Calculated properties

We ran GAM on sulfur substituting for tellurium (next to 2 Cd and 2 Mg) in ordered Mg0.25Cd0.75Te (space group Amm2, orthorhombic) (1 in 16) (remark: doubtful: it includes the strain energy of another functional's geometry) and found that its energy of substitution is -0.43 eV. We ran PBEsol on I substituting for S (3-fold site) in LaCuS2 (space group P21/c) (1 in 16) and found that its energy of substitution is 1.62 eV. When indium substituting for aluminum in Ca2Al2Se5 (space group P-3m1, trigonal) (1 in 8) is calculated with PET-OMat-S+D3(BJ) (machine-learned potential), the energy of substitution is 0.62 eV. When antimony substituting for selenium (site 3 of 7) in TiSn3SSe7 (space group Pm, monoclinic) (1 in 14) is calculated with N12 (remark: doubtful: it includes the strain energy of another functional's geometry), the energy of substitution is 0.69 eV. When chlorine substituting for selenium in ordered Mg0.25Cd0.75Se0.25Te0.75 (space group Amm2, orthorhombic) (1 in 4) is calculated with HSE06 (remark: doubtful: it includes the strain energy of another functional's geometry), the energy of substitution is 0.91 eV. When rubidium substituting for potassium in K2HfH6 (space group P-62m, hexagonal) (1 in 12) is calculated with r²SCAN+rVV10 (remark: doubtful: it includes the strain energy of another functional's geometry), the energy of substitution is 0.19 eV. When arsenic substituting for nitrogen (site 1 of 5) in Ga7AlN5P3 (space group Pm, monoclinic) (1 in 10) is calculated with r2SCAN, the energy of substitution is 0.85 eV. When gallium substituting for germanium (site 1 of 7) in Sn5Ge7 (space group P3m1, trigonal) (1 in 21) is calculated with PET-OMAD-S (machine-learned potential), the energy of substitution is -0.02 eV.